Calculated properties

[r2SCAN+U] TbMnO3 (space group Pnma), at 300 K: phonon frequency below which 50% of the heat is carried = 67 cm-1, phonon frequency below which 90% of the heat is carried = 325 cm-1
[r2SCAN] MnSnSr (space group P4/nmm), temperature: 600 K: phonon frequency below which 50% of the heat is carried = 48 cm-1, phonon frequency below which 90% of the heat is carried = 110 cm-1